Experiment gives unstrained AgAlSe2 (chalcopyrite, I-42d) a band gap of 2.55 eV. With evGW0@r²SCAN, we obtain for trigonal silver aluminum selenide (AgAlSe2) (space group P3m1, No. 156) (under uniaxial strain of +1.5% in the [1-100] direction) a computed minimum vertical band gap of 2.194 eV.

With GGA-PBEsol, we obtain for Ca2Sb2O7 (space group P-1) a computed minimum vertical band gap of 2.321 eV.